Compound & Space group & Case & Method & Remark & Result & experiment \\
\hline
Ca2Pd3 & Cmce & - & r²SCAN+rVV10 & - & cell volume per atom 20.8 Å³ per atom & - \\
BaZnSe2 & P4_2/m & indium incorporated on the zinc sublattice (InZn), on 1 of 8 sublattice sites & r²SCAN+rVV10 & - & total magnetic moment per cell 1 μB; largest local spin magnetic moment μ_spin 0.184 μB & - \\
FePt4Ni7 & P-1 & - & r2SCAN meta-GGA & - & magnetic moment 0.85 Bohr magnetons per atom & - \\
Ga5Al3As7Sb & Pm & beryllium incorporated on the aluminum sublattice (BeAl) (site 1 of 3), on 1 of 6 sublattice sites & HSE06 hybrid DFT & - & substitutional energy 1.34 eV & - \\
HfPt2 & I4/mmm & (101) surface, thickness t = 12.7 Å & r2SCAN meta-GGA & - & work function φ 4.79 eV & - \\
WO3 & P-421m & - & DD-r²SCANH & - & theoretical widest DOS gap near the Fermi level E_F 3.069 eV; theoretical highest occupied to lowest unoccupied eigenvalue gap 3.069 eV & WO3 (phase not stated): band gap 2.6 eV (direct) \\
MoPt3Pd3 & P63/m & - & HSE06 hybrid DFT & doubtful: it includes the strain energy of another functional's geometry & E_f -0.23 eV per atom & - \\
Hf3Ag & Pm-3n & - & r²SCAN+SOC & doubtful: it includes the strain energy of another functional's geometry & E_f 0.08 eV per atom & - \\
HfSiC2 & P3m1 & neutral carbon vacancy defect (VC) (site 3 of 8), 48-atom supercell & r2SCAN meta-GGA & - & mean outward relaxation of the nearest neighbours around the defect 0.196 Å; maximum host-atom displacement Δr_max 0.281 Å & - \\
ZnAl & P4/nmm & neutral Zn vacancy, 32-atom cell & optB88-vdW & doubtful & electronic density of states near the Fermi level (within about 0.4 eV) 0.356 states/eV per atom & - \\
ferroelectric LiTaO3 & R3c & platinum incorporated on the lithium sublattice (PtLi), on 1 of 8 sublattice sites & r2SCAN meta-GGA & - & unit cell dimension a 5.167 Å; lattice parameter c 13.90 Å; ⟨d⟩ from the doped site to its 6 NNs 2.351 Å; relative change in mean atomic volume 2.296 % & - \\
Si5C3 & P3m1 & - & r2SCAN meta-GGA & - & unit cell dimension a 3.196 Å; lattice parameter c 11.07 Å & - \\
Ti2Fe3Sb2 & R3m & (11-20) surface, thickness t = 10.4 Å & r2SCAN meta-GGA & - & nearest-neighbor distance averaged over all atoms 2.467 Å; slab thickness between the outermost nuclei 8.773 Å; shortest nearest-neighbor distance 2.268 Å & - \\
Ta3NbMn2 & P4/mmm & (110) surface, 8.7 Å film & DFT-LDA & doubtful: it includes the strain energy of another functional's geometry & E_surf 3.15 J/m^2 & - \\
V2W5 & C2/m & (001) surface, thickness t = 13.7 Å & r²SCAN+SOC & - & electronic density of states near the Fermi level (within about 0.2 eV) 0.634 states/eV per atom & - \\
In7Sn5 & Pmm2 & Cd substituting for Sn (next to 6 In and 6 Sn), 1 in 15 & r2SCAN meta-GGA & - & electronic density of states near the Fermi level (within about 0.4 eV) 0.442 states/eV per atom & - \\
Ir4Ni & I4/m & (100) surface, thickness t = 14.9 Å & vdW-DF-cx & doubtful: it includes the strain energy of another functional's geometry & E_surf 3.73 J/m^2 & - \\
Cd3ZnS3Se & Cm & (010) surface, 8.1 Å film & r²SCAN+D3(BJ) & - & theoretical band gap E_g 2.32 eV & - \\
Ga4Al3As7 & Imm2 & sulfur incorporated on the arsenic sublattice (SAs) (site 4 of 7), on 1 of 14 sublattice sites & r2SCAN meta-GGA & - & theoretical widest DOS gap near the Fermi level E_F 1.333 eV; theoretical highest occupied to lowest unoccupied eigenvalue gap 0.000 eV & - \\
Ga6N2P3As & P3m1 & neutral phosphorus vacancy defect (VP) (site 1 of 3), 36-atom supercell & r2SCAN meta-GGA & doubtful: the moment doesn't fit the electron count, so bands are partly filled on this k-mesh & total magnetic moment per cell 1.125 μB; largest local spin magnetic moment μ_spin 0.202 μB & - \\
Ni4Cu3Al7 & Amm2 & cadmium incorporated on the copper sublattice (CdCu) (site 2 of 3), 16.7% Cd doping & DFT (PBEsol) & - & electronic density of states near the Fermi level (within about 0.4 eV) 0.287 states/eV per atom & - \\
HgZn3Te4 & R3m & antimony incorporated on the tellurium sublattice (SbTe) (site 4 of 4), on 1 of 16 sublattice sites & DFT-LDA & - & theoretical widest DOS gap near the Fermi level E_F 0.364 eV; theoretical highest occupied to lowest unoccupied eigenvalue gap 0.000 eV & - \\
Co2PdNi5 & R3m & Pt substituting for Ni (site 2 of 5), 20% Pt & r2SCAN meta-GGA & - & electronic density of states near the Fermi level (within about 0.4 eV) 1.063 states/eV per atom; spin polarization P close to the Fermi level -71.97 %; total magnetic moment per cell 7.399 μB; largest local spin magnetic moment μ_spin 2.028 μB & - \\
Sc3Ru3Ge2Si & P-62m & (10-10) surface, thickness t = 12.0 Å & DFT (PBEsol) & - & work function φ 4.02 eV & - \\
Cs2OsCl6 & Fm-3m & (110) surface, thickness t = 10.8 Å & r2SCAN meta-GGA & - & electron affinity (EA) 5.27 eV & - \\
Zr2TaSe6 & R-3 & sheet, 1 layer & rVV10 & doubtful: the average over energy may be far from the value at the Fermi level itself, and can even change the other way & electronic density of states near the Fermi level (within about 0.2 eV) 0.459 states/eV per atom & - \\
Ta2NbW3Mo6 & Immm & (001) surface, thickness t = 20.1 Å & HSE06 hybrid DFT & - & theoretical band gap E_g 0.00 eV & - \\
RbLiCdTe2 & I-4m2 & - & r2SCAN meta-GGA & - & cell volume per atom 32.7 Å³ per atom & - \\
CoAlSi & P2_1/m & neutral silicon-on-cobalt antisite (SiCo), 36-atom supercell & DFT (PBEsol) & - & electronic density of states near the Fermi level (within about 0.4 eV) 0.423 states/eV per atom & - \\
Ta4Ru5Zn & P4/mmm & - & optB88-vdW & - & electronic density of states near the Fermi level (within about 0.4 eV) 0.870 states/eV per atom & - \\
Ag5Sn & Cmmm & - & r2SCAN meta-GGA & - & E_f 0.03 eV per atom & - \\
ZrTi2Pt3Si3 & P3m1 & gallium incorporated on the silicon sublattice (GaSi) (site 1 of 3), on 1 of 12 sublattice sites & DFT (PBEsol) & - & substitutional energy 0.93 eV & - \\